An ordered monolayer of the aminosilane C12H29NSi (O-H* + R-SiMe2(NMe2) → O-SiMe2R* + HNMe2, R = octyl) on hydroxylated monoclinic HfO2(-111), with 2.3 terminal OH and 2.3 bridging OH per nm² (2.29 molecules per nm², 1 per cell) was studied in BEEF-vdW on rev-vdW-DF2 geometries (remark: not checked against measurements), where its grafting energy per molecule from the vapour onto the ungrafted surface (favourable when negative) equals -1.40 eV.

A Hf atom (bonded to 6 O at 2.02 to 2.32 Å and 2 F at 2.14 to 2.50 Å; bonded to the added F; 0.2 Å into the amorphous HfO2 from the interface) at an O vacancy with added 2 F (charge 0; 0.2 Å into the amorphous HfO2 from the interface) in a stack of amorphous HfO2 on amorphous InGa3Zn2O8 was studied in r2SCAN ΔSCF on HSE06 geometries (remark: atoms' shifts narrowly missed their lab check; one small model of the interface; includes a wider rearrangement of the stack; a lower structure may be missing; the frozen core made Hf's shifts 21% too large in test molecules), where its Hf 4f BE shift vs. the same atom without the defect equals 0.46 eV.

a single Cl adatom on Al(110) was studied in transition-state theory on PBEsol with r2SCAN+rVV10's prefactor (remark: the same calculation in r2SCAN+rVV10 missed its lab check on barriers; only a scale, as the barrier is under 3 kT), where its k_hop per path along the easiest direction (T = 100 °C) equals 1.1e+11 s⁻¹, its k_hop per path along the easiest direction (T = 250 °C) equals 2.4e+11 s⁻¹ and its k_hop per path along the easiest direction (T = 400 °C) equals 3.7e+11 s⁻¹.

gaseous RuH(hfac)(CO)2⁺ (doublet, cation of: dicarbonyl(hexafluoroacetylacetonato)hydridoruthenium) was studied in ωB97X-D3(BJ), where its maximum C-Ru-O angle equals 175 deg, its H-Ru-O bond angle equals 100 deg and its ∠O–Ru–O equals 88 deg.

Within LAK on r2SCAN geometries, a Zn atom (bonded to 4 O; 3.42 Å from the defect) at an O vacancy (charge 0; the missing O was bonded to 4 Zn; nearest metals Zn at 1.4 Å, Zn at 1.6 Å, Zn at 1.7 Å, Zn at 2.3 Å and Zn at 3.1 Å) in amorphous InZnO_x (In/Zn = 1/2) (remark: such values missed their lab check; a learned potential made the glass) is found to have a ⁶⁷Zn quadrupole coupling constant (C_Q) of -6.3 MHz.

substitutionally Al-doped w-CdSe (P6₃mc), Al_Cd at 2.78% site fraction of the Cd sublattice, 4.9×10²⁰ cm⁻³ (neutral dopant repeated periodically, cell clamped at the dopant-free r2SCAN+rVV10 lattice, SO coupling ignored) was studied in TASK on r2SCAN geometries (remark: not checked against measurements), where its Fermi energy above the conduction band edge for jellium doping of the pure host to the same electron density equals 0.964 eV.

Within DFT-r2SCAN, an excess boron atom in a-W₂N (in one cell, at the most stable site, with nearby atoms W 2.14, W 2.21, W 2.32, W 2.34, W 2.37, W 2.59, W 2.60 Å away) (remark: a learned potential made the glass) is found to have an atoms-in-molecules (AIM) net charge on the B atom of -0.97 e, an approximate partial volume of B of 4.1 Å³ and a largest displacement of any host atom (here W) of 0.32 angstrom.

Within PBEsol on HSE06 geometries, P on Si's site next to Ti on Hf's site in HfSiO4 (I41/amd) (charge -2, spin 1/2, about C1 symmetry, nucleus: Ti with 7 O at 2.05 to 2.55 Å, part of the defect and with the most spin) (remark: transition-metal guests' couplings missed their lab check; the orbital term is left out, and may be large) is found to have a ⁴⁷Ti anisotropic hyperfine coupling b (A∥ = a + 2b) of 16.9 MHz.